Computed values

Formula, System, Functional, Remark, Base-10 logarithm of the per-bond Eyring rate in s⁻¹ at 80 °C and an etchant concentration of 1 mol L⁻¹
aqueous Si–N bond breaking in Si(NH2)(OH)2–NHSiH3 (model cluster for silicon nitride) by the HO2⁻ ion without breaking its O–O bond, "extra explicit waters: 3, etchant: 1 M, mechanism: associative", LC-ωPBE-D3(BJ)/SMD//B3LYP-D4, "this method missed its lab check; the change with temperature is unreliable; a deeper minimum may come first, from which it would be higher; ωB97M-V's Si-N barriers are far below those from measured etch rates", 5.4